## FrTl2F7 (francium thallium fluoride) in Cmmm, neutral F self-interstitial (F_{i}), 30-atom supercell, referenced to the pure elements
HSE06 hybrid DFT results
remark: doubtful: it includes the strain energy of another functional's geometry
defect formation energy: 1.06 eV

## ZrTiSe3Te in Pm, neutral antisite Te on the Se sublattice (Te_{Se}) (site 4 of 6), 24-atom supercell, referenced to the pure elements
rev-vdW-DF2 results
remark: doubtful: it includes the strain energy of another functional's geometry
defect formation energy: 0.75 eV

## ZrVO4F in C2/m, neutral F vacancy defect (Va_{F}), 28-atom supercell, referenced to the pure elements
r2SCAN+rVV10 results
defect formation energy: 4.41 eV

## VMo8 in I4/mmm, neutral Mo vacancy (next to 8 Mo), 27-atom cell, Mo-rich
r2SCAN+SOC results
remark: doubtful: it includes the strain energy of another functional's geometry
defect formation energy: 3.35 eV